Compound & System & Theory & Remark & Result \\
\hline
subsurface interstitial H under the Cu(111) surface & 2.0 H atoms/nm², most stable site 2.15 to 4.3 Å deep & rev-vdW-DF2 & this method missed its lab check on pure metals & H solution energy relative to half a gas-phase H2 molecule (negative if exothermic) 0.50 eV; energy difference ΔE with respect to H at the surface adsorption site 0.71 eV \\
interstitial fluorine just below the molybdenum (110) surface & F areal density 1.8 nm⁻², energetically preferred site between 2.15 and 4.3 Å deep & r2SCAN+rVV10 on rescaled rev-vdW-DF2 geometries & the same calculation in rev-vdW-DF2 missed its lab check on pure metals & solution energy E_sol of F relative to HF(g) − ½ H2(g) (E_sol < 0 exothermic) 3.88 eV; energy difference ΔE with respect to F at the surface adsorption site 5.43 eV \\
interstitial O atom beneath the NiSi2(111) surface with Si termination & O areal density 2.0 nm⁻², energetically preferred site between 2.58 and 5.16 Å deep & rev-vdW-DF2 & this method missed its lab check on pure metals; a whole plane shifted sideways, so it may depend on the slab's size & E_abs(O) relative to gas-phase H2O minus H2 (negative = energetically favorable) 1.11 eV; energy difference ΔE with respect to O at the surface adsorption site 1.11 eV \\
interstitial F atom beneath the TaSi2(10-12) surface with Si termination & F in its lowest-energy position at depths up to 2.15 Å, 1.0 atoms nm⁻² & r2SCAN+rVV10 on rescaled rev-vdW-DF2 geometries & the same calculation in rev-vdW-DF2 missed its lab check on pure metals; a host atom moved far off its site & solution energy E_sol of F relative to HF(g) − ½ H2(g) (E_sol < 0 exothermic) 1.93 eV; energy difference ΔE with respect to F at the surface adsorption site 3.24 eV \\
subsurface N_i beneath Al/Ir-terminated IrAl(110) & N areal density 2.0 nm⁻², energetically preferred site between 2.15 and 4.3 Å deep & rev-vdW-DF2 & this method missed its lab check on pure metals; a whole plane shifted sideways, so it may depend on the slab's size & incorporation energy of N with μ_N = E(NH3) − 3/2 E(H2) (gas-phase molecules, negative when exothermic) 3.91 eV; energy difference ΔE with respect to N at the surface adsorption site 2.82 eV \\
subsurface interstitial Cl under the Al-terminated θ-CuAl2(001) surface & 1.4 Cl atoms/nm², most stable site up to 2.15 Å deep & BEEF-vdW on rescaled rev-vdW-DF2 geometries & the same calculation in rev-vdW-DF2 missed its lab check on pure metals & solution energy E_sol of Cl relative to HCl(g) − ½ H2(g) (E_sol < 0 exothermic) 2.34 eV; energy difference ΔE with respect to Cl at the surface adsorption site 3.90 eV \\
subsurface interstitial N under the Ir(100) surface & 1.7 N atoms/nm², most stable site 2.15 to 4.3 Å deep & RPBE on rescaled rev-vdW-DF2 geometries & the same calculation in rev-vdW-DF2 missed its lab check on pure metals; the real surface reconstructs, unlike this one & incorporation energy of N with μ_N = E(NH3) − 3/2 E(H2) (gas-phase molecules, negative when exothermic) 4.00 eV; energy difference ΔE with respect to N at the surface adsorption site 2.91 eV \\
interstitial B atom beneath the RuAl(100) surface with Al termination & B in its lowest-energy position at depths up to 2.15 Å, 1.4 atoms nm⁻² & RPBE on rescaled rev-vdW-DF2 geometries & the same calculation in rev-vdW-DF2 missed its lab check on pure metals; metastable, as a structure with a displaced host atom lies lower & incorporation energy of B with μ_B = E(BH3) − 3/2 E(H2) (gas-phase molecules, negative when exothermic) 0.55 eV; energy difference ΔE with respect to B at the surface adsorption site -0.27 eV \\
subsurface H_i beneath Ni/Si-terminated NiSi(010) & axes b < a < c, 1.7 H atoms/nm², most stable site up to 2.15 Å deep & rev-vdW-DF2 & this method missed its lab check on pure metals & H solution energy relative to half a gas-phase H2 molecule (negative if exothermic) 0.75 eV; energy difference ΔE with respect to H at the surface adsorption site 1.15 eV \\
subsurface B_i beneath Co/Si-terminated CoSi(100) & B in its lowest-energy position at depths up to 2.15 Å, 1.3 atoms nm⁻² & BEEF-vdW on rescaled rev-vdW-DF2 geometries & the same calculation in rev-vdW-DF2 missed its lab check on pure metals; the clean slab may be magnetic; a host atom moved far off its site; metastable, as a structure with a displaced host atom lies lower & incorporation energy of B with μ_B = E(BH3) − 3/2 E(H2) (gas-phase molecules, negative when exothermic) 0.58 eV \\
interstitial B atom beneath the Al3Ta(110) surface with Al termination & B areal density 1.4 nm⁻², energetically preferred site between 2.15 and 5 Å deep & r2SCAN+rVV10 on rescaled rev-vdW-DF2 geometries & the same calculation in rev-vdW-DF2 missed its lab check on pure metals & incorporation energy of B with μ_B = E(BH3) − 3/2 E(H2) (gas-phase molecules, negative when exothermic) 0.42 eV; energy difference ΔE with respect to B at the surface adsorption site -0.30 eV \\
interstitial fluorine just below the ruthenium (0001) surface & F areal density 1.7 nm⁻², energetically preferred site between 2.15 and 4.3 Å deep & r2SCAN+rVV10 on rescaled rev-vdW-DF2 geometries & the same calculation in rev-vdW-DF2 missed its lab check on pure metals & solution energy E_sol of F relative to HF(g) − ½ H2(g) (E_sol < 0 exothermic) 5.88 eV; energy difference ΔE with respect to F at the surface adsorption site 6.45 eV \\
subsurface interstitial B under the ferromagnetic Co(0001) surface & B areal density 2.1 nm⁻², energetically preferred site between 2.15 and 4.3 Å deep & BEEF-vdW on rescaled rev-vdW-DF2 geometries & the same calculation in rev-vdW-DF2 missed its lab check on pure metals & incorporation energy of B with μ_B = E(BH3) − 3/2 E(H2) (gas-phase molecules, negative when exothermic) -0.10 eV; energy difference ΔE with respect to B at the surface adsorption site -0.02 eV \\
subsurface S_i in TiSi2(111) (C54 phase, Si termination) & axes a < b < c, 1.5 S atoms/nm², most stable site 2.15 to 4.3 Å deep & r2SCAN+rVV10 on rescaled rev-vdW-DF2 geometries & the same calculation in rev-vdW-DF2 missed its lab check on pure metals; the clean surface is partly reconstructed; metastable, as a structure with a displaced host atom lies over 1 eV lower & E_abs(S) relative to gas-phase H2S minus H2 (negative = energetically favorable) 4.25 eV; energy difference ΔE with respect to S at the surface adsorption site 5.57 eV \\
subsurface interstitial Cl under the Si-terminated CoSi2(111) surface & 2.0 Cl atoms/nm², most stable site 2.58 to 5.16 Å deep & BEEF-vdW on rescaled rev-vdW-DF2 geometries & the same calculation in rev-vdW-DF2 missed its lab check on pure metals; the thin clean slab is slightly more stable with its upper planes slid; a whole plane shifted sideways, so it may depend on the slab's size & solution energy E_sol of Cl relative to HCl(g) − ½ H2(g) (E_sol < 0 exothermic) 5.14 eV; energy difference ΔE with respect to Cl at the surface adsorption site 6.08 eV \\
interstitial carbon just below the rhodium (111) surface & C in its lowest-energy position at depths up to 2.15 Å, 1.8 atoms nm⁻² & r2SCAN+rVV10 on rescaled rev-vdW-DF2 geometries & the same calculation in rev-vdW-DF2 missed its lab check on pure metals; the slab may have a lower magnetic state & energy change on absorbing C from CH4(g) and releasing 2 H2(g) (negative if energetically favourable) 1.82 eV; energy difference ΔE with respect to C at the surface adsorption site 0.34 eV \\